Crystal  Symmetry  System  measured  Method  Remark  Result
SnTeS4  Pmn21  atomically thin sheet, number of layers: 1  -  HISS  -  computed energy gap 1.60 eV
Zn3In2Ge3N8  Pm  point defect O_N (site 2 of 8), 1 out of 16  -  PBEsol  -  computed HOMO-LUMO gap 0.000 eV
Bi2Sb2S3Se3  -  neutral Se vacancy (next to 3 Bi and 2 Sb) in a sheet, 30-atom cell  -  PBEsol+D3(BJ)  -  CBM depth below vacuum 4.30 eV
Ni3Al8  C2/m  neutral point defect v_Ni (next to 12 Al), simulation box of 33 atoms  -  r2SCAN  -  electronic density of states near the Fermi level (within about 0.4 eV) 0.440 states/eV per atom
Zn2SiO4-V  Imma  -  Zn2SiO4 (R-3): formation enthalpy -1636.7 kJ/mol (298 K)  r2SCAN  -  ΔHf -2.21 eV atom⁻¹
Mg3Hg2ZnTe6  P3m1  neutral point defect Mg_Hg (site 1 of 2), simulation box of 36 atoms  -  HSE06  -  computed max. energy gap near EF 1.263 eV; computed HOMO-LUMO gap 1.263 eV
HfZr2TaSe8  P2/m  neutral point defect v_Zr (site 2 of 2), 24-atom supercell, referenced to the pure elements  -  r2SCAN+rVV10  doubtful: it includes the strain energy of another functional's geometry  E_f 7.18 eV
L21 ThAu2In  -  (110)-oriented surface, d_slab = 5.0 Å  -  r2SCAN  -  γ_surf 1.00 J/m^2
Mg3Zn8Sn  P3m1  neutral point defect Mg_Zn (site 2 of 4), 36-atom supercell, referenced to the pure elements  -  r2SCAN+D3(BJ)-ATM  -  E_f 0.11 eV
InGa4N2As3  R3m  -  -  PBEsol  -  average volume per atom 18.8 Å³ per atom
Fe2Pt2Cu3Ni3  Pm  -  -  r2SCAN  doubtful: it includes the strain energy of another functional's geometry  energy of mixing ΔE_mix (reference states: FePtNi3 and FePtCu3, both in space group R3m) 25.19 meV/atom
V3Mo2Pd  P4/mmm  (110) surface, 8.7 Å film  -  PET-OMat-S (machine-learned potential)  -  γ_surf 2.27 J/m^2
YScAs  P4/nmm  (100)-oriented surface, d_slab = 6.1 Å  -  HSE06  -  vacuum work function 3.48 eV
Ca2ScPt7P3  I-4m2  neutral point defect v_Pt (site 3 of 4), simulation box of 26 atoms  -  r2SCAN  -  electronic density of states near the Fermi level (within about 0.4 eV) 0.326 states/eV per atom
Pt7Cu5  P4mm  point defect Ag_Cu (site 3 of 5), 10% Ag substitution  -  PBEsol  -  electronic density of states near the Fermi level (within about 0.4 eV) 1.020 states/eV per atom
W2Mo13  P-1  neutral point defect v_Mo (site 6 of 7), simulation box of 30 atoms  -  r2SCAN  -  electronic density of states near the Fermi level (within about 0.4 eV) 0.601 states/eV per atom
MoN  P63/mmc  neutral point defect v_Mo (site 1 of 2), supercell of 32 atoms, under nitrogen-rich conditions  -  PBEsol  -  E_f 0.25 eV
Nb2WSi6  C222  -  -  PBEsol  -  B0 202 GPa
Ga5AlN3P3  Cm  neutral point defect v_Ga (next to 1 N), 36-atom supercell, referenced to the pure elements  -  BEEF-vdW  doubtful: it includes the strain energy of another functional's geometry  E_f 2.90 eV
AgNiPtO4  Imma  -  -  HSE12s  -  highest spin magnetic moment among all atomic sites 1.357 Bohr magnetons
ZrTiGeSi3  C2221  neutral point defect Zr_Ge, simulation box of 36 atoms  -  PBEsol  -  electronic density of states near the Fermi level (within about 0.4 eV) 0.413 states/eV per atom
La2Pd2Cu  Immm  (100)-oriented surface, d_slab = 9.1 Å  -  r2SCAN  -  γ_surf 1.11 J/m^2
In2Al3P3S3  Pmm2  -  -  PBEsol  -  me* 0.31 m_e
CaNi4O8  R-3m  point defect Sb_Ni (site 2 of 2), 1 out of 8  -  LDA  -  electronic density of states near the Fermi level (within about 0.4 eV) 0.552 states/eV per atom; degree of spin polarisation around EF 38.37 %; total magnetization of the cell 4.733 Bohr magnetons; highest spin magnetic moment among all atomic sites 1.345 Bohr magnetons
YCrPt6  P4/mmm  Au substituting for Pt (next to 8 Pt and 4 Y), 1 in 24  -  r2SCAN  -  substitution energy 0.37 eV
NpPt3  P63/mmc  neutral point defect v_Pt (site 1 of 2), simulation box of 32 atoms  -  PBEsol+SOC  -  electronic density of states near the Fermi level (within about 0.4 eV) 1.682 states/eV per atom; total magnetization of the cell 22.19 Bohr magnetons; highest spin magnetic moment among all atomic sites 2.816 Bohr magnetons; maximum absolute m_orb over all atomic sites 3.527 Bohr magnetons
MgCd2ZnSe4  P3m1  -  -  r2SCAN  -  direction-averaged hole mass mh (harmonic mean) 0.382 m_e
LaPdZnGa2  I-4m2  (100)-oriented surface, d_slab = 4.3 Å  -  r2SCAN  -  avg. NN distance rNN 2.600 Å; extent of the slab's atomic coordinates along the surface normal 2.833 Å; smallest interatomic separation 2.491 Å
MoTe2  P-6m2  -  -  revTPSS  doubtful  me* 0.61 m_e
Ge3Si2C  P3m1  -  -  LDA  -  electronic density of states near the Fermi level (within about 0.2 eV) 0.134 states/eV per atom
Zr2Ta3Si4  P21/c  (010) surface, 6.8 Å film  -  r2SCAN+SOC  -  electronic density of states near the Fermi level (within about 0.2 eV) 0.619 states/eV per atom
As2S5  C2/c  -  As2S5 (amorphous): formation enthalpy -146 kJ/mol (298.15 K)  r2SCAN+D3(BJ)  -  ΔHf -0.14 eV atom⁻¹